The (11-20) surface plane of Hf4Sb2AsP (P-3m1, no. 164) (3.8 Å thick film) was studied in GGA-PBEsol, where its electron work function equals 4.58 eV.

Neutral antisite gold on the yttrium sublattice (AuY) in Al3AuY3Si2 (P31m, no. 157) (54-atom host supercell) was studied in r²SCAN, where its mean outward displacement of first-shell atoms from the defect site equals -0.049 Å and its largest atomic shift in the host crystal equals 0.384 Å.

The (100) surface plane of ScMg4Se5 (I4/mmm, no. 139) (7.7 Å thick film) was studied in r²SCAN+SOC, where its density of states N(E) averaged over approximately E_F ± 0.2 eV equals 0.415 states/eV per atom.

Neutral antisite titanium on the iron sublattice (TiFe) (site 2 of 4) in PtFe8Ti3 (P3m1, no. 156) (36-atom host supercell) was studied in r²SCAN (remark: doubtful), where its density of states N(E) averaged over approximately E_F ± 0.4 eV equals 0.769 states/eV per atom, its spin polarization ratio near the Fermi energy equals -33.00 %, its total spin moment m_s of the cell equals 43.44 μ_B and its largest on-site spin moment equals 2.631 μ_B.